B1 magnesium oxide, nitrogen on the oxygen site (NO), total magnetic moment 2 μB for q = +1 and 1 μB for q = 0
functional: HISS
remark: such values missed their lab check
vertical emission energy for recombination of a conduction band electron with the defect in charge state +1: 4.80 eV
E_opt (vertical), electron photoionization to the conduction band from charge 0: 7.47 eV
vertical emission energy for radiative capture of a hole by the defect in charge state 0: 0.34 eV
vertical valence-band-to-defect transition energy, initial charge +1: 3.01 eV

surface reaction Hf(NH2)F2(ads) → Hf(HF)(NH)F(ads) on HfN(100) with Hf/N termination
functional: harmonic transition-state theory on optB88-vdW//rev-vdW-DF2
remark: the same calculation in rev-vdW-DF2 missed its lab check on barriers; no saddle, and the path may rise further
log10 k_fwd (s⁻¹) at 200 °C: -14.7
log10 k_fwd (s⁻¹) at 300 °C: -9.7
log10 k_fwd (s⁻¹) at 400 °C: -6.1
common logarithm of the rate constant of the back reaction in s⁻¹ at 300 °C: 8.1

V_O + 2F defect close to the β-Ga2O3(-201)/amorphous SiO2 interface, at a depth of 1.0 Å inside the β-Ga2O3, measured from interface 1
functional: HSE06
remark: one site in one model; shallow levels aren't counted
stable charge across the gap of β-Ga2O3: 0.00 e

reaction SiIN(C(CH3)(NCH3))(CH3)* → Me-amd* + SiI* on Ni/Si-terminated NiSi(010) (axes b < a < c), Me-amd: N,N'-dimethylacetamidinate
functional: harmonic transition-state theory on RPBE//rev-vdW-DF2
remark: the barrier may be too low, as DFT didn't follow the whole path
log10 k_fwd (s⁻¹) at 200 °C: 9.4
log10 k_fwd (s⁻¹) at 300 °C: 9.9
log10 k_fwd (s⁻¹) at 400 °C: 10.2
lg(k_rev/s⁻¹) at 300 °C, site-normalised, unit coverages: 1.8

the reaction Ni(dmap)2(g) + 1/2 [Al(N(CH3)2)3]2(g) → Ni(s) + Al(N(CH3)2)2(dmap)(g) + Hdmap(g) + CH3NCH2(g), Hdmap: 1-dimethylamino-2-propanol, dmap: 1-dimethylamino-2-propoxide
functional: r2SCAN+rVV10//rev-vdW-DF2
remark: this method missed its lab check, putting depositions too far uphill
E_elec(products) − E_elec(reactants): 0.37 eV
reaction free energy ΔG(T = 200 °C, p_i = 1 bar for each gas): -1.24 eV
reaction free energy ΔG(T = 300 °C, p_i = 1 bar for each gas): -1.55 eV
reaction free energy ΔG(T = 400 °C, p_i = 1 bar for each gas): -1.86 eV

TiO2(101) (anatase, clean surface), C atom (bonded to N and 2 C; C-N 1.35 Å, C-C 1.40 to 1.41 Å) of intact adsorbed benzotriazole, surface concentration Γ = 0.86 nm⁻²
functional: r2SCAN on r2SCAN+rVV10 geometries
atoms-in-molecules (AIM) charge on C in the ground state: 0.35 e
final-state Bader charge of C, including the core-hole charge: -0.79 e
Bader electron gain ΔN of the adsorbate in response to core ionization (overestimates the transferred charge): 0.11

the gas-phase ligand exchange MoH2(EtCp)2 + SiH3N(CH3)2 → MoH(N(CH3)2)(EtCp)2 + SiH4
functional: r2SCAN-D4//ωB97X-D3(BJ)
remark: not checked against measurements; part of the path wasn't followed, so the barrier may be higher
ΔH‡ (298 K, singlet path, vs. separated reactants): 197.7 kJ/mol

4H-silicon carbide (space group P63mc, hexagonal), complex of germanium on the silicon site and magnesium on the silicon site (GeSi–MgSi), first defect on the hexagonal (h) and second on the cubic (k) Si site, net magnetic moment 1 μB when the charge is -1 and 0 μB when it is -2
functional: HSE06
remark: the pair isn't bound at some charges
ΔQ in the one-dimensional configuration coordinate diagram (-1/-2): 0.82 amu^½ Å
largest atomic displacement between the -1 and -2 charge states: 0.07 Å

monoclinic HfO2 (space group P21/c), Tc on Hf's site, charge -1, spin 1, about C1 symmetry, nucleus: Hf with 7 O at 2.04 to 2.25 Å, 3.39 Å from the atom with the most spin
functional: r2SCAN on HSE06 geometries
Voronoi spin population of the atom: 0.001 electrons

bare (010) face of beta-phase Ga2O3, reaction Ga* + 3 CH3SH(g) → Ga vacancy holding 3 H + Ga(SCH3)3(g) at a top Ga atom (originally bonded to 3 O), 1.37 nm² slab cell
functional: r2SCAN+rVV10
remark: this method missed its lab check on which materials etch; the surface is metastable, as it has a lower form
ΔE_rxn per atom removed (overall reaction): -3.24 eV

hydroxylated α-cristobalite SiO2(101) (single silanols, 4.9 OH/nm²), band of the O-H stretch of OH bonded to Hf (the 3rd highest in wavenumber of 3 such; one mode per cell) at the reacting site before the step Hf-O-H* + Ti(OMe)4 → Hf-O-Ti(OMe)3* + MeOH (earlier: HfCl4 binds at O-H and loses Cl as HCl, then H2O replaces the grafted group's Cl with OH, releasing HCl (three times)), 1.6 nm² per periodic cell
functional: rev-vdW-DF2
remark: not checked against measurements
IR band intensity per simulation cell (electric field along the surface normal): 19 km/mol

an extra W atom in amorphous Si4O5N2, charge 0, mean over cells' lowest sites
functional: r2SCAN
remark: not checked against measurements; a learned potential made the glass
heat of solution relative to bulk W: 4.10 eV
E_sol (ref. free W atom): -3.82 eV